Computed values

Q: What does r²SCAN give for monoclinic As1 K3 P2 in C2/c, #15?
A: The CBM effective mass is 2.24 m_e.

Task: estimate the r²SCAN result for tetragonal La2 Pt5 Si2 in P4/mmm, #123.
Answer: volume per atom 19 Å3/atom